Calculated properties

tetragonal Ga4As2PBi (P-42m) was studied in DFT-r2SCAN, where its alloy formation enthalpy from the P-43m parent compounds Ga4As3Bi and Ga4P3Bi equals 3.048 meV atom⁻¹.
Within HISS, a neutral In-on-Sb antisite in tetragonal Pd6InSb (P4/mmm) (cell size N_atoms = 32) is found to have a DOS within ~0.4 eV of E_F of 0.296 states/eV per atom.
Mg substituting for Zn in rhombohedral Sc4AgZn2In (R-3m) (1 in every 8 substituted) was studied in DFT-r2SCAN, where its unit-cell edge length a equals 4.849 Å, its length of lattice vector c equals 23.74 Å, its ⟨d_NN⟩ (dopant site, 14-fold coordination) equals 3.183 Å and its relative change in volume per atom equals 1.200 %.
Be substituting for Al (site 1 of 3) in monoclinic Ga3Al3As5Sb (Pm) (1 in every 12 substituted) was studied in DFT-r2SCAN, where its unit-cell edge length a equals 7.028 Å, its b equals 4.035 Å, its length of lattice vector c equals 9.952 Å, its ⟨d_NN⟩ (dopant site, 4-fold coordination) equals 2.316 Å and its relative change in volume per atom equals -1.239 %.
P substituting for S in MgZn3STe3 (Amm2) (1 in 4) was studied in r2SCAN+D3(BJ), where its substitution energy E_sub equals 1.8 eV.
Within vdW-DF-cx, Hg substituting for Na (6-fold site) in monoclinic Na2ZnGe2S6 (Cc) (1 in every 8 substituted) is found to have a net magnetic moment of the simulation cell (spin only) of 0.995 μ_B and a maximum spin magnetic moment on a single atom of 0.372 μ_B.
Within DFT-HSE06, a neutral Ga-on-Cu antisite (site 1 of 4) in monoclinic Cu4GaTe5 (Cm) (vs. pure elements, 30 atoms/cell) (remark: doubtful: it includes the strain energy of another functional's geometry) is found to have an E_form of -1.2 eV.
Within DFT (LDA), tetragonal LaRhAsF (101) (P4/nmm) (10.9 Å thick film) is found to have a DOS within ~0.2 eV of E_F of 0.334 states/eV per atom.
A freestanding sheet of monoclinic WMo2S6 (Cm) (1-layer) was studied in HSE12+SOC, where its EA equals 4.2 eV.
Si substituting for Ga in rhombohedral LaPt4CuGa2 (R-3m) (1 in every 8 substituted) was studied in DFT-HSE06, where its substitution energy E_sub equals -0.1 eV.
Within DFT-r2SCAN, a neutral Ga self-interstitial in tetragonal AgGaTe2 (P-4m2) (vs. pure elements, 32 atoms/cell) is found to have an E_form of 1.5 eV.
tetragonal La2Ta2O5Se2 (I4/mmm) was studied in DFT-PBEsol, where its cell volume per atom equals 17 A^3/atom.
A (110) film of HfPd2Sn (about 9 Å thick) was studied in DFT-HSE06, where its calculated VBM–CBM gap equals 0.0 eV.
Within DFT-HSE06, orthorhombic La4SbSe2S (110) (Imma) (9.1 Å thick film) is found to have a calculated VBM–CBM gap of 0.0 eV.
Within DFT-PBEsol, neutral N at an interstitial site in cubic NbRhCo4 (F-43m) (cell size N_atoms = 24) is found to have a DOS within ~0.4 eV of E_F of 1.309 states/eV per atom, a degree of spin polarisation around E_F of -43.54 %, a net magnetic moment of the simulation cell (spin only) of 19.24 μ_B and a maximum spin magnetic moment on a single atom of 1.375 μ_B.
The (001) surface of RhNbO4 (P2/c) (12.8 Å film) was studied in v2-sregTM, where its EA equals 5.5 eV.
Neutral H at an interstitial site in orthorhombic TaW2B4 (Immm) (cell size N_atoms = 35) was studied in r2SCAN+SOC, where its DOS within ~0.4 eV of E_F equals 0.306 states/eV per atom.
trigonal Zr6VSb2 (P31m) was studied in DFT (LDA), where its DOS within ~0.4 eV of E_F equals 0.904 states/eV per atom.
Within DFT-PBEsol, the (10-10) surface of CoMoAs2 (P63/mmc) (8.9 Å film) is found to have a vacuum work function of 4.8 eV.
A neutral Pd-on-P antisite (4-fold site) in Ca2Pd7GaP3 (I-4m2) (26-atom cell) was studied in DFT-HSE06, where its DOS within ~0.4 eV of E_F equals 0.312 states/eV per atom.
Within DFT-PBEsol, P substituting for O in spinel Ni2GeO4 (1 in every 32 substituted) is found to have a calculated electronic gap between occupied and empty levels of 0.000 eV.
YAuBi2 (C2/m) was studied in DFT-PBEsol, where its unit-cell edge length a equals 6.533 Å, its b equals 6.538 Å and its length of lattice vector c equals 10.05 Å.
monoclinic Ti2Nb2C3 (001) (C2/m) (15.8 Å thick film) was studied in v2-sregTM, where its vacuum work function equals 3.5 eV.
Within B3LYP, S substituting for O in rhombohedral MgMnC2O6 (R-3) (1 in every 18 substituted) is found to have a calculated widest gap in the density of states around E_F of 4.374 eV, a calculated electronic gap between occupied and empty levels of 4.374 eV, a net magnetic moment of the simulation cell (spin only) of 15 μ_B and a maximum spin magnetic moment on a single atom of 4.607 μ_B.